First-principles data

bare TiN(100), surface Ti atom (bonded to 5 N, and to Cl of the adsorbate; 0.1 Å below the adsorbate-free surface's top heavy atom) beside intact adsorbed AlMe2Cl, coverage 0.86 per nm² by RPBE ΔSCF on r2SCAN+rVV10 geometries (remark: its lab check passed, but had no case like this; its calibration, in a metal, may not carry over) => EB(Ti 2p3/2) (EF = 0, calibrated to one experimental line) 454.82 eV
clean C54 TiSi2(001) surface, surface Ti atom (bonded to 5 Si, and to Cl of the adsorbate; 0.1 Å above the adsorbate-free surface's top heavy atom) beside reacted HCl (split into Cl (on Ti) and H (on Si and Ti)), adsorption density 0.64 nm⁻² by RPBE ΔSCF on r2SCAN+rVV10 geometries (remark: its lab check passed, but had no case like this; the thin slab distorts; the surface is metastable, as it has a lower form; includes a rearrangement of the slab; its calibration, in a metal, may not carry over; other products may be lower) => EB(Ti 2p3/2) (EF = 0, calibrated to one experimental line) 454.18 eV
amorphous HfO2 between TiN(001) electrodes, Ti atom (bonded to 5 N at 2.07 to 2.16 Å and 1 O at 2.11 Å; in the electrode's outer plane) in a stack by LAK ΔSCF on r2SCAN geometries (remark: atoms' shifts narrowly missed their lab check; one small model of the interface; the stack has a lower, rebuilt form) => EB(Ti 2p3/2) relative to EF, calibrated to one measured peak 455.38 eV, ΔBE (Ti 2p, vs. electrode-interior mean) 0.33 eV
hydroxylated anatase TiO2(001) at a terminal OH coverage of 4.7 nm⁻² by PBEsol ΔSCF on r2SCAN+rVV10 geometries (remark: the real surface's full reconstruction is left out; its calibration, in a metal, may not carry over) => Ti 2p3/2 core-electron binding energy (CEBE) in the slab interior at ~5 Å depth, referred to vacuum and anchored to one measured line 463.03 eV
TiN(111)/orthorhombic Hf0.5Zr0.5O2/TiN(111) stack, mean line of the regular Ti atoms inside the electrode in a stack by LAK ΔSCF on r2SCAN geometries (remark: one small model of the interface) => EB(Ti 2p3/2) relative to EF, calibrated to one measured peak 454.98 eV
hydroxylated α-Al2O3(0001), with 15.3 bridging OH per nm², Ti atom (bonded to 4 I, and to 3 O of the surface) of intact adsorbed TiI4, coverage 0.73 per nm² by HSE06 ΔSCF on r2SCAN+rVV10 geometries (remark: its lab check passed, but had no case like this; its calibration, in a metal, may not carry over; less sure, as electrons probably drifted into a level that the hole pulls down; less sure for a transition metal in a compound) => BE(Ti 2p3/2) relative to E_vac of the surface prior to adsorption (single-line experimental calibration) 461.27 eV